Calculated properties

We ran r2SCAN+rVV10 on rhombohedral Rb₂CuFeCl₆ (R3̄m, No. 166) and found that its site magnetic moment (max.) is 3.89 μ_B, its net magnetization is 0.00 T and its lowest energy among non-FM spin configurations, referenced to FM is -21 meV per magnetic atom.

We ran PBEsol+DMFT at 600 K with a fixed double counting on tetragonal Ti₄MnGa₃ (I4/mcm, No. 140) (double counting: fixed, kelvin: 600) and found that its magnetic-ion character at the poorer band edge in DMFT, set to 0 if gapless or if a wide band determines the gap is 0.0 %.

When monoclinic KV₂SiO₆ (C2, No. 5) is calculated with the learned potential PET-OMATPES, at its own relaxed structure and not DFT's, the equilibrium volume predicted by a machine-learned interatomic potential is 12.21 Å^3/atom, the formation energy ΔEf with structures relaxed and evaluated by a machine-learned interatomic potential is -2.657 eV atom⁻¹ and the energy relative to competing phases from a machine-learning potential at its own optimized geometries is 29 meV/atom.

We ran r2SCAN on HfNbCo2 (Fm-3m) and found that its calculated band gap Eg is 0.00 eV.

When tetragonal SrCu₂SiTe₄ (I4̄2m, No. 121) is calculated with HSEsol, the calculated Eg^dir is 0.83 eV, the mass density is 5.55 g/cm^3 and the energy relative to competing phases is 76 meV/atom.

When rhombohedral LiOsF₆ (R3̄, No. 148) is calculated with r2SCAN, the mass density is 5.16 g/cm^3, the energy relative to competing phases is -122 meV/atom and the atomisation energy per atom is 4.24 eV atom⁻¹.

When orthorhombic K₂PdAs₂ (Cmcm, No. 63) is calculated with HSE06, the calculated Eg^dir is 1.59 eV.

We ran r2SCAN on monoclinic CsRb₃Cu₂P₂ (Pm, No. 6) and found that its enthalpy of formation is -0.39 eV atom⁻¹.

We ran r2SCAN on Fe6RhP (I4/mmm) and found that its average volume per atom is 12.3 Å^3/atom.

We ran r2SCAN+U on monoclinic AgCoCrF₆ (Pc, No. 7) and found that its average volume per atom is 12.9 Å^3/atom.

We ran r2SCAN on orthorhombic Na₂CdH₄ (Fddd, No. 70) and found that its enthalpy of formation is -0.15 eV atom⁻¹.

When KBi2 (P63/mmc) is calculated with r2SCAN, the mass density is 7.00 g/cm^3, the atomisation energy per atom is 2.13 eV atom⁻¹ and the total DOS at the Fermi energy is 0.44 per eV per atom.

We ran PBE0 on SrPb3F8 (Pm) and found that its calculated band gap Eg is 6.53 eV.

We ran HSE06 on rhombohedral LaSiTe₃ (R3̄, No. 148) and found that its calculated Eg^dir is 1.73 eV.

We ran vdW-DF-cx on La2TeI2 (P-3m1) and found that its average volume per atom is 37.8 Å^3/atom.

When HfIr5Be2 (P4/mmm) is calculated with r2SCAN, the mass density is 18.38 g/cm^3, the energy relative to competing phases is 38 meV/atom, the atomisation energy per atom is 6.87 eV atom⁻¹ and the total DOS at the Fermi energy is 0.55 per eV per atom.